First-principles data

Crystal	Space group	System	Functional	Remark	Result
F8Pb2Ti	No. 12	keeping the Sn2TiF8 lattice	HSE	-	calculated E_gap 4.30 eV
AgY3Zn2	No. 123	-	HSEsol	-	DOS within ~0.4 eV of E_F 0.612 states/eV per atom
YFeB2O6	R-3	-	HSE	not the ground state	formation enthalpy -2.69 eV atom⁻¹
Cd5HgSTe5	P3m1	-	HSE	-	calculated E_gap 0.85 eV
In3Ga2P2Bi3	C2	-	WC	doubtful: it includes the strain energy of another functional's geometry	formation enthalpy -0.03 eV atom⁻¹
ScPt2In	P4/mmm	-	GGA-PBEsol	-	softest optical mode frequency at q = 0 (negative if unstable) 89.50 cm-1
H5InK2	No. 123	-	r²SCAN	-	softest optical mode frequency at q = 0 (negative if unstable) 71.44 cm-1
CTaZr	No. 157	-	SevenNet-0 (machine-learned potential)	without LO-TO splitting	ω_max(Γ) 555 cm-1
H2Na2S	No. 15	-	evGW0@r2SCAN	-	calculated E_gap 6.19 eV
BrCa2Cl5Li2	No. 1	-	r²SCAN	-	formation enthalpy -2.41 eV atom⁻¹
B2 AlRu	No. 221	-	LDA	-	DOS within ~0.4 eV of E_F 0.769 states/eV per atom
AgInSeSnTe3	No. 1	-	HSE	-	mass per unit volume 5.638 g cm⁻³; nearest-neighbor distance averaged over all atoms 2.683 Å; lattice parameter along the a axis 6.227 Å; b-axis length 6.279 Å; cell length c 7.426 Å; average bond length from Te to its 3 closest atoms 2.800 Å